First-principles data

compound & space group & system & functional & result & measured \\
\hline
lithium fluoride (LiF) & - & - & PBEsol & lattice parameter along the a axis 3.998 angstrom; density 2.695 g/cm³; avg. NN distance r$_{NN}$ 1.999 angstrom; min. Li–1NN distance 1.999 angstrom; largest Li–ligand distance in the first coordination shell 1.999 angstrom & a = 4.01 Å, density 2.64 g/cm³ (NaCl type) \\
Heusler FeNi$_2$Si & - & - & PBEsol & N(E) within ~0.2 eV of E$_F$ 0.831 states/eV per atom; avg. Fermi velocity v$_F$ 3.417 10⁵ m/s; spin polarisation in the vicinity of the Fermi level -45.89 %; maximum local spin moment 2.568 Bohr magnetons & - \\
orthorhombic GaIn$_4$Sb$_3$As$_2$ & Imm2 & on the lattice of In4GaSb3P2 & PBE & computed energy band gap 0.00 eV & - \\
trigonal PtK$_2$C$_2$ & P$\bar{3}$m1 & +1.5% biaxial strain in the (11-20) plane & PET-OMat-S (machine-learned potential) & atomic volume 25.1 Å3/atom & - \\
hexagonal ordered Sn$_{0.5}$Si$_{0.5}$C & P6$_3$mc & - & PBE & lowest Γ-point phonon frequency excluding acoustic modes (imaginary reported as negative) 83.76 1/cm; mean clamped-ion dielectric constant 8.421 & - \\
tetragonal Hf$_2$CN & P4/mmm & -0.8% biaxial strain in the (001) plane & PBEsol & lowest Γ-point phonon frequency excluding acoustic modes (imaginary reported as negative) 160.2 1/cm & - \\
rhombohedral antimony & - & - & PBE & N(E) within ~0.2 eV of E$_F$ 0.063 states/eV per atom & - \\
tetragonal BaTiO3 & P4mm & -3.6% biaxial strain in the (001) plane & HSE03 & computed energy band gap 3.12 eV & unstrained BaTiO3 (tetragonal, P4mm): band gap 3.2 eV \\